Simulation summary

According to transition-state theory with Eckart tunneling on PW6B95-D3(BJ)//ωB97X-D3(BJ), the metathesis reaction Ti(CH3)2Cl2 + Al(CH3)3 → Ti(CH3)3Cl + Al(CH3)2Cl in the gas phase (remark: not checked against measurements; a lower saddle may exist; overstated, as the saddle lies below the reactants) has a log10 of the rate constant in cm³ molecule⁻¹ s⁻¹ (100 °C, high-pressure limit) of -11.7, a log10 of the rate constant in cm³ molecule⁻¹ s⁻¹ (200 °C, high-pressure limit) of -12.1, a log10 of the rate constant in cm³ molecule⁻¹ s⁻¹ (300 °C, high-pressure limit) of -12.6 and a log10 of the rate constant in cm³ molecule⁻¹ s⁻¹ (400 °C, high-pressure limit) of -12.9.
According to transition-state theory with Eckart tunneling on PBE0-D3(BJ)//ωB97X-D3(BJ), the gas-phase ligand exchange IrH3F3 + AlH3 → IrH4F2 + AlH2F (remark: not checked against measurements; in ωB97M-V at 300 °C it's limited by collisions, so only an upper bound; a species has a lower, rearranged form; overstated, as the saddle lies below the reactants; the pair may be trapped as a complex; strong spin-orbit coupling is left out; a species is a high-lying quartet, not what would really form) has a log10 of the rate constant in cm³ molecule⁻¹ s⁻¹ (100 °C, high-pressure limit) of -9.4, a log10 of the rate constant in cm³ molecule⁻¹ s⁻¹ (200 °C, high-pressure limit) of -9.3, a log10 of the rate constant in cm³ molecule⁻¹ s⁻¹ (300 °C, high-pressure limit) of -9.3 and a log10 of the rate constant in cm³ molecule⁻¹ s⁻¹ (400 °C, high-pressure limit) of -9.2.
According to transition-state theory with Eckart tunneling on ωB97M-V//ωB97X-D3(BJ), the gas-phase reaction Hf(CH3)2Cp2 + SiCl(OSiH3)3 → Hf(CH3)Cp2Cl + Si(CH3)(OSiH3)3 (second reactant: a molecular model of a chloride; surface modeled: silica) (remark: not checked against measurements; part of the path wasn't followed, so the barrier may be higher) has a log10 of the rate constant in cm³ molecule⁻¹ s⁻¹ (100 °C, high-pressure limit) of -33.9, a log10 of the rate constant in cm³ molecule⁻¹ s⁻¹ (200 °C, high-pressure limit) of -30.5, a log10 of the rate constant in cm³ molecule⁻¹ s⁻¹ (300 °C, high-pressure limit) of -28.3 and a log10 of the rate constant in cm³ molecule⁻¹ s⁻¹ (400 °C, high-pressure limit) of -26.7.
At the transition-state theory with Eckart tunneling on PW6B95-D3(BJ)//ωB97X-D3(BJ) level, the gas-phase ligand exchange via proton transfer HfF4 + CH3C(O)OH → Hf(CH3C(O)O)F3 + HF (remark: the same calculation in ωB97M-V missed its lab check on rates; overstated, as the saddle lies below the reactants) shows a log10 of the rate constant in cm³ molecule⁻¹ s⁻¹ (100 °C, high-pressure limit) of -11.6, a log10 of the rate constant in cm³ molecule⁻¹ s⁻¹ (200 °C, high-pressure limit) of -12.2, a log10 of the rate constant in cm³ molecule⁻¹ s⁻¹ (300 °C, high-pressure limit) of -12.6 and a log10 of the rate constant in cm³ molecule⁻¹ s⁻¹ (400 °C, high-pressure limit) of -12.8.
At the transition-state theory with Eckart tunneling on PW6B95-D3(BJ)//ωB97X-D3(BJ) level, the gas-phase reaction Ti(CH3O)2Cl2 + CH3OH → Ti(CH3O)3Cl + HCl (remark: the same calculation in ωB97M-V missed its lab check on rates) shows a log10 of the rate constant in cm³ molecule⁻¹ s⁻¹ (100 °C, high-pressure limit) of -16.9, a log10 of the rate constant in cm³ molecule⁻¹ s⁻¹ (200 °C, high-pressure limit) of -16.4, a log10 of the rate constant in cm³ molecule⁻¹ s⁻¹ (300 °C, high-pressure limit) of -16.1 and a log10 of the rate constant in cm³ molecule⁻¹ s⁻¹ (400 °C, high-pressure limit) of -15.8.
According to transition-state theory with Eckart tunneling on PW6B95-D3(BJ)//ωB97X-D3(BJ), the homogeneous gas-phase reaction of the Ti(CH3CH(CH3)O)4 precursor with SiH4 (silylated product Ti(CH3CH(CH3)O)3(SiH3), byproduct CH3CH(CH3)OH) (remark: not checked against measurements) has a log10 of the rate constant in cm³ molecule⁻¹ s⁻¹ (100 °C, high-pressure limit) of -35.0, a log10 of the rate constant in cm³ molecule⁻¹ s⁻¹ (200 °C, high-pressure limit) of -30.4, a log10 of the rate constant in cm³ molecule⁻¹ s⁻¹ (300 °C, high-pressure limit) of -27.4 and a log10 of the rate constant in cm³ molecule⁻¹ s⁻¹ (400 °C, high-pressure limit) of -25.2.
At the transition-state theory with Eckart tunneling on PW6B95-D3(BJ)//ωB97X-D3(BJ) level, the gas-phase reaction RuOF4 + HI → RuOF3I + HF (remark: the same calculation in ωB97M-V missed its lab check on rates; part of the path wasn't followed, so the barrier may be higher) shows a log10 of the rate constant in cm³ molecule⁻¹ s⁻¹ (100 °C, high-pressure limit) of -18.9, a log10 of the rate constant in cm³ molecule⁻¹ s⁻¹ (200 °C, high-pressure limit) of -17.6, a log10 of the rate constant in cm³ molecule⁻¹ s⁻¹ (300 °C, high-pressure limit) of -16.7 and a log10 of the rate constant in cm³ molecule⁻¹ s⁻¹ (400 °C, high-pressure limit) of -16.1.
At the transition-state theory with Eckart tunneling on PW6B95-D3(BJ)//ωB97X-D3(BJ) level, the gas-phase ligand exchange MoHCp(CO)3 + Al(CH3)3 → Mo(CH3)Cp(CO)3 + AlH(CH3)2 (remark: not checked against measurements) shows a log10 of the rate constant in cm³ molecule⁻¹ s⁻¹ (100 °C, high-pressure limit) of -38.2, a log10 of the rate constant in cm³ molecule⁻¹ s⁻¹ (200 °C, high-pressure limit) of -33.4, a log10 of the rate constant in cm³ molecule⁻¹ s⁻¹ (300 °C, high-pressure limit) of -30.2 and a log10 of the rate constant in cm³ molecule⁻¹ s⁻¹ (400 °C, high-pressure limit) of -27.9.
At the transition-state theory with Eckart tunneling on CCSD(T)//ωB97X-D3(BJ) level, gas-phase abstraction from SiH2I2 by CF3 to form SiHI2 and CHF3 (remark: this method's rates of abstraction were about tenfold off measurements; its basis overbinds saddles with such heavy atoms, so the barrier is probably too low) shows a log10 of the rate constant in cm³ molecule⁻¹ s⁻¹ (100 °C, high-pressure limit) of -15.8, a log10 of the rate constant in cm³ molecule⁻¹ s⁻¹ (200 °C, high-pressure limit) of -15.3, a log10 of the rate constant in cm³ molecule⁻¹ s⁻¹ (300 °C, high-pressure limit) of -15.0 and a log10 of the rate constant in cm³ molecule⁻¹ s⁻¹ (400 °C, high-pressure limit) of -14.7.
According to transition-state theory with Eckart tunneling on ωB97M-V//ωB97X-D3(BJ), the gas-phase oxidative addition PtCl2(CO) + PH3 → PtH(PH2)Cl2(CO) (remark: this method missed its lab check on rates; in ωB97M-V at 300 °C it's limited by collisions, so only an upper bound; overstated, as the saddle lies below the reactants; may be far slower at low pressure; the pair may be trapped as a complex) has a log10 of the rate constant in cm³ molecule⁻¹ s⁻¹ (100 °C, high-pressure limit) of -9.4, a log10 of the rate constant in cm³ molecule⁻¹ s⁻¹ (200 °C, high-pressure limit) of -9.3, a log10 of the rate constant in cm³ molecule⁻¹ s⁻¹ (300 °C, high-pressure limit) of -9.3 and a log10 of the rate constant in cm³ molecule⁻¹ s⁻¹ (400 °C, high-pressure limit) of -9.3.
According to transition-state theory with Eckart tunneling on r2SCAN-D4//ωB97X-D3(BJ), the gas-phase protolysis Ti(N(CH3)2)4 + (CH3)3CNH2 → Ti((CH3)3CNH)(N(CH3)2)3 + HN(CH3)2 (remark: the same calculation in ωB97M-V missed its lab check on rates) has a log10 of the rate constant in cm³ molecule⁻¹ s⁻¹ (100 °C, high-pressure limit) of -22.7, a log10 of the rate constant in cm³ molecule⁻¹ s⁻¹ (200 °C, high-pressure limit) of -21.4, a log10 of the rate constant in cm³ molecule⁻¹ s⁻¹ (300 °C, high-pressure limit) of -20.5 and a log10 of the rate constant in cm³ molecule⁻¹ s⁻¹ (400 °C, high-pressure limit) of -19.8.
At the transition-state theory with Eckart tunneling on PW6B95-D3(BJ)//ωB97X-D3(BJ) level, the gas-phase abstraction Mo((CH3)3CN)2Cl2 + CH3 → Mo(CH3C(CH2)(CH3)N)((CH3)3CN)Cl2 + CH4 (remark: not checked against measurements) shows a log10 of the rate constant in cm³ molecule⁻¹ s⁻¹ (100 °C, high-pressure limit) of -18.2, a log10 of the rate constant in cm³ molecule⁻¹ s⁻¹ (200 °C, high-pressure limit) of -17.3, a log10 of the rate constant in cm³ molecule⁻¹ s⁻¹ (300 °C, high-pressure limit) of -16.6 and a log10 of the rate constant in cm³ molecule⁻¹ s⁻¹ (400 °C, high-pressure limit) of -16.0.
According to transition-state theory with Eckart tunneling on PW6B95-D3(BJ)//ωB97X-D3(BJ), the gas-phase protolysis Ir(acac)3 + HI → Ir(acac)2I + Hacac (Hacac: acetylacetone (enol), acac: acetylacetonate) (remark: the same calculation in ωB97M-V missed its lab check on rates) has a log10 of the rate constant in cm³ molecule⁻¹ s⁻¹ (100 °C, high-pressure limit) of -26.2, a log10 of the rate constant in cm³ molecule⁻¹ s⁻¹ (200 °C, high-pressure limit) of -23.4, a log10 of the rate constant in cm³ molecule⁻¹ s⁻¹ (300 °C, high-pressure limit) of -21.6 and a log10 of the rate constant in cm³ molecule⁻¹ s⁻¹ (400 °C, high-pressure limit) of -20.3.
At the transition-state theory with Eckart tunneling on ωB97M-V//ωB97X-D3(BJ) level, the gas-phase reaction MoO2BrF + HF → MoO2F2 + HBr (remark: this method missed its lab check on rates) shows a log10 of the rate constant in cm³ molecule⁻¹ s⁻¹ (100 °C, high-pressure limit) of -19.4, a log10 of the rate constant in cm³ molecule⁻¹ s⁻¹ (200 °C, high-pressure limit) of -18.1, a log10 of the rate constant in cm³ molecule⁻¹ s⁻¹ (300 °C, high-pressure limit) of -17.2 and a log10 of the rate constant in cm³ molecule⁻¹ s⁻¹ (400 °C, high-pressure limit) of -16.5.
According to transition-state theory with Eckart tunneling on PW6B95-D3(BJ)//ωB97X-D3(BJ), the gas-phase abstraction B(CH3)3 + O → B(CH2)(CH3)2 + OH has a log10 of the rate constant in cm³ molecule⁻¹ s⁻¹ (100 °C, high-pressure limit) of -12.2, a log10 of the rate constant in cm³ molecule⁻¹ s⁻¹ (200 °C, high-pressure limit) of -12.1, a log10 of the rate constant in cm³ molecule⁻¹ s⁻¹ (300 °C, high-pressure limit) of -11.9 and a log10 of the rate constant in cm³ molecule⁻¹ s⁻¹ (400 °C, high-pressure limit) of -11.8.
According to transition-state theory with Eckart tunneling on PW6B95-D3(BJ)//ωB97X-D3(BJ), the gas-phase reaction of Co(CO)2(NO) with HBr giving the oxidative-addition product CoHBr(CO)2(NO) (remark: the same calculation in ωB97M-V missed its lab check on rates; spin-contaminated; overstated, as the saddle lies below the reactants; may be far slower at low pressure) has a log10 of the rate constant in cm³ molecule⁻¹ s⁻¹ (100 °C, high-pressure limit) of -12.7, a log10 of the rate constant in cm³ molecule⁻¹ s⁻¹ (200 °C, high-pressure limit) of -12.8, a log10 of the rate constant in cm³ molecule⁻¹ s⁻¹ (300 °C, high-pressure limit) of -12.9 and a log10 of the rate constant in cm³ molecule⁻¹ s⁻¹ (400 °C, high-pressure limit) of -13.0.